TaSi (P213)
functional: PET-MAD-S 1.6 (machine-learned potential)
heat of formation: -0.48 eV per atom